## ZnSn(BO3)2 in R-3
HSE06 with spin-orbit coupling where it matters, over all directions results
CBM effective mass: 0.55 m₀

## Cd7Al8SnSb8Te8 in P1
DD-RSH-CAM with spin-orbit coupling results
computed band-gap energy: 1.3 eV

## zirconium germanide (Zr5Ge4) in P6_3/mcm
DFT-r2SCAN results
bulk modulus K: 130 GPa

## gold tantalum oxide (AuTa3O8) in P2_1/c
DFT-HSE06 results
computed band-gap energy: 2.8 eV

## C6 N4 O1 in P2_1/c
DD-RSH-CAM results
computed band-gap energy: 8.2 eV

## intermetallic TcCo2In8 in Cmmm
DFT-r2SCAN results
crystal density: 7.83 g/cc
formation energy ΔEcp relative to the most competing phases: 69 meV/atom
energy of cohesion: 3.16 eV per atom
DOS at EF: 0.34 per eV per atom

## NiRu3P2 in Pmc21
DFT-r2SCAN results
mean atomic volume: 13 Å3/atom

## B1 PbSe
DFT-HSE06 results
computed smallest direct gap: 0.73 eV
expt.: smallest direct gap 0.29 eV (rocksalt, 300 K)

## intermetallic Pt15AlSn4(115) slab in P4/mmm
DFT-r2SCAN results
work function Φ: 5.2 eV

## B2 Ni1 O6 Zr1 in R-3
r²SCAN+U, with HSE06's ε∞ results
ε(0): 12

## strontium zinc oxide (SrZn2O3) in Immm, nitrogen interstitial (N(i))
r²SCAN, against HSE06's band edges results
donor ionisation energy (EC − ED): 1.63 eV
acceptor ionisation energy (EA − EV): 1.90 eV
deepest defect transition level, from the nearer of the VBM and CBM: 1.35 eV

## chromium phosphide (CrP) in Pnma
DFT-r2SCAN results
crystal density: 4.95 g/cc
formation energy ΔEcp relative to the most competing phases: -95 meV/atom
energy of cohesion: 4.01 eV per atom
DOS at EF: 0.21 per eV per atom
expt.: density 5.49 g/cm³ (X-ray)

## Ge1 Mg2 P4 Sn1 in I-4
DFT-r2SCAN results
bulk modulus K: 67 GPa

## BaEr2Se4 in Pnma
r²SCAN+rVV10 results
bulk modulus K: 60 GPa

## Al16CrSn7O32 in Cm
DFT-r2SCAN results
mean atomic volume: 14 Å3/atom

## gadolinium indium silicide (Gd3InSi) in Cmmm, (131) surface
DFT-r2SCAN results
surface formation energy: 1.1 J m-2

## Ge1 Te2 in I-42d
r²SCAN+rVV10 results
mean atomic volume: 34 Å3/atom

## Mg1 O6 Si1 Te1(10-13) slab in P-31c
DFT-r2SCAN results
remark: may be polar
surface formation energy: 1.3 J m-2

## iridium sulfide (IrS2) in Pnma
DFT-r2SCAN results
crystal density: 8.43 g/cc
formation energy ΔEcp relative to the most competing phases: -50 meV/atom
energy of cohesion: 4.86 eV per atom
expt.: density 8.43 g/cm³ (orthorhombic), cohesive energy 4.77 eV per atom

## Be4 Se1 Te3(102) slab in I-42m
r²SCAN+rVV10 results
surface formation energy: 0.6 J m-2

## mercury zinc sulfide (HgZn2S3) in Fdd2
DFT-r2SCAN results
mean atomic volume: 21 Å3/atom

## intermetallic Ru2Sn3 in I-42m
DFT-r2SCAN results
shear modulus: 41 GPa
Young's modulus: 109 GPa

## C16 Rh1 Si15 in Cm
DFT-r2SCAN results
formation energy: -0.2 eV per atom

## Ge1 Si53 in F-43m
DFT-HSE06 results
mean atomic volume: 20 Å3/atom

## copper magnesium tin telluride (Cu2MgSnTe4) in I-4
DFT-r2SCAN results
crystal density: 5.41 g/cc
formation energy ΔEcp relative to the most competing phases: 26 meV/atom
energy of cohesion: 3.11 eV per atom

## wurtzite-stannite Cu2CdGeSe4
DFT-HSE06 results
computed band-gap energy: 1.0 eV
expt.: band gap 1.2 eV (orthorhombic)

## silver cadmium gallium telluride (AgCdGaTe3) in I-42d, (110) surface, against: water
r²SCAN+rVV10 results
ionization potential (semilocal DFT): 5.19 eV
semilocal electron affinity χ = E_vac − EC: 4.32 eV

## scandium vanadium oxide (Sc7V9O24) in P1, neutral vanadium vacancy defect (Va(V))
r²SCAN+U results
vacancy-induced change in total magnetic moment: -5 μB

## InAlO3 in C2/m
DFT-HSE06 results
computed band-gap energy: 4.3 eV

## Ruddlesden–Popper Ba3Sn2O7
DFT-HSE06 results
computed smallest direct gap: 3.95 eV

## scandium hafnium nitride (ScHf5N4) in C2/m, (401) surface
DFT-r2SCAN results
work function Φ: 3.5 eV

## Cu2 Se2 Sn1 Te2 Zn1 in Fmm2
DFT-HSE06 results
computed smallest direct gap: 0.37 eV
computed energy gap including spin-orbit interaction: 0.17 eV